crystal; symmetry; theory; remark; formation energy per atom [eV atom⁻¹]; experimental value
cubic zirconium silicate; F-43m; MACE-MPA-0+D3(BJ) (machine-learned potential); -; -3.01; ZrSiO4 (phase not stated): formation enthalpy -2022.1 kJ/mol (298 K)
rhombohedral InGaO2; R3m; PBE+D2; doubtful: it includes the strain energy of another functional's geometry; -1.21; -
cubic Ba2SbPO6; Fm-3m; MACE-MPA-0 (machine-learned potential); -; -2.18; -
monoclinic LuCN; C2/m; DFT (LDA); doubtful: it includes the strain energy of another functional's geometry; -0.68; -